Calculated properties

With DFT (r2SCAN), we obtain for a (100) slab of Ga$_2$Ni$_5$Si (space group I4/mmm) (film thickness 5.4 Å) a density of states within about 0.2 eV of the Fermi energy of 0.777 states/eV per atom. Calculations on the (110) surface of PaO2 (space group Fm-3m) (5.7 Å film) with hybrid DFT (HSE06) yield an E$_{vac}$ − E$_F$ of 1.91 eV. Calculations on PtS$_6$Te$_2$ (space group C2/m) with PET-MAD-S 1.6+D3(BJ) (machine-learned potential) yield a cell volume per atom of 23.2 Å3/atom. With DFT (r2SCAN), we obtain for a (110) slab of CuHfTi (space group I4mm) (film thickness 4.3 Å) a density of states within about 0.2 eV of the Fermi energy of 1.536 states/eV per atom. With DFT-PBEsol, we obtain for a (010) slab of CaClO$_2$Y (space group C2/m) (film thickness 5.9 Å) a surface energy γ of 0.81 J/m². Calculations on Mg3Zr4 (space group I4/mmm) with SOGGA11 yield a cell volume per atom of 24.0 Å3/atom. Calculations on a (110) film of MgPd2Cu (about 11 Å thick, with Au for the outermost Cu) with hybrid DFT (HSE06) yield a density of states within about 0.2 eV of the Fermi energy of 0.183 states/eV per atom. Calculations on antimony at the chromium position (site 2 of 2) in Cl$_3$CrRb (space group C2/c) (site fraction 1/8) with DFT-PBEsol (remark: not the ground state) yield a net μ$_{spin}$ per cell of 29 μB and a maximum site-projected spin moment of 3.469 μB. With DFT-PBEsol, we obtain for a (110) slab of Co$_3$FeNi$_2$ (space group C2/m) (film thickness 9.6 Å) a magnetic moment of 1.50 μB/atom. When B2Ta (P6/mmm) is measured, the work function is 4.09 eV (298 K). Calculations on a (10$\bar{1}$1) slab of AlB2-type B$_2$Ta (space group P6/mmm) (film thickness 4.1 Å) with hybrid DFT (HSE06) yield an E$_{vac}$ − E$_F$ of 4.74 eV. Calculations on sulfur at the oxygen position (site 2 of 4) in B$_2$KO$_6$Ta (space group Pmn2$_1$) (site fraction 1/24) with DFT (r2SCAN) yield an average bond length at the dopant site (2 nearest neighbors) of 2.463 angstrom and a change in average atomic volume of 2.717 %. With DFT-PBEsol, we obtain for a (10$\bar{1}$0) slab of Cu$_2$NiSr (space group R$\bar{3}$m) (film thickness 4.7 Å) a surface energy γ of 1.21 J/m².